Calculated properties

With transition-state theory on ωB97M-V//r2SCAN+rVV10, we obtain for (cyclopentadienyl)tris(dimethylamido)hafnium adsorbed on a full inhibitor layer of bis(dimethylamino)dimethylsilane (bound by SiMe2(NMe2)2 + H* → SiC4H12N* + C2H7N; 1.7 per nm²) on a-HfO2 (6.7 OH/nm²) (at a gas pressure of 10 Pa, in a 1.19 nm² simulation cell) (remark: not checked against measurements; one patch of a glass that a learned potential made; with estimated vibrations) a base-10 logarithm of the equilibrium fractional coverage of the intact adsorbate at 250 °C, without reactions of -7.2.

Calculations on (benzene)(1,3-cyclohexadiene)ruthenium adsorbed on a-TiO2 (4.1 OH/nm²) (at a gas pressure of 10 Pa, in a 1.46 nm² simulation cell) with transition-state theory on rev-vdW-DF2//r2SCAN+rVV10 (remark: not checked against measurements; one patch of a glass that a learned potential made) yield a base-10 logarithm of the equilibrium fractional coverage of the intact adsorbate at 250 °C, without reactions of -5.6.